ZrSiO₄ (space group Cmmm, #65) by DFT (r2SCAN) -> lowest optical phonon at the zone centre (negative if imaginary) 143.3 cm⁻¹